| Compound | Symmetry | Functional | Result | experimental value |
|---|---|---|---|---|
| MgBr2 | P-3m1 | r2SCAN+rVV10 | calculated band gap 5.12 eV | band gap 8.2 eV |
| Ag2TiCl6 | No. 148 | r2SCAN+rVV10 | energy of formation -1.34 eV per atom | - |
| TiFe4As2 | No. 136 | DFT-r2SCAN | net moment 1.35 μB per atom | - |
| KNiCoSe2 | No. 21 | DFT-r2SCAN | largest atomic moment 2.12 μB; magnetisation 0.00 T; size of the spin polarisation at Fermi level 0.0 %; lead of parallel spins over the best other order -19 meV per magnetic atom | - |
| RbAuI2 | No. 166 | DFT-PBE | energy of formation -0.79 eV per atom | - |
| SrLaScO4 | No. 36 | DFT-r2SCAN | volume 14.8 Å³ per atom | - |
| alpha-ZnCl2 | - | r2SCAN+rVV10 | density 3.14 g/cm³; cohesive energy 2.86 eV/atom | density 2.91 g/cm³ (α); ZnCl2 (phase not stated): cohesive energy 2.73 eV per atom (heats of formation) |
| BaTa2O6 | No. 225 | DFT-r2SCAN | density 7.78 g/cm³; energy above competing phases 76 meV/atom; cohesive energy 7.06 eV/atom | BaTa2O6 (hexagonal, P6/mmm): density 7.65 g/cm³ (experimental density) |
| Fe2O3 | C2/m | DFT-r2SCAN | density 4.87 g/cm³; cohesive energy 5.22 eV/atom | Fe2O3 (R-3c): cohesive energy 2404.3 kJ/mol (298.15 K, atomisation enthalpy at 298 K); Fe2O3 (hematite, R-3c): density 5.26 g/cm³ (from specific gravity) |
| Na2TlGdO4 | No. 69 | DFT-r2SCAN | volume 13.8 Å³ per atom | - |
| K6Te5 | No. 12 | DFT-PBE | density 3.08 g/cm³; energy above competing phases 38 meV/atom; cohesive energy 2.43 eV/atom | - |
| Lu5IrPb2 | No. 63 | DFT-r2SCAN | energy of formation -0.69 eV per atom | - |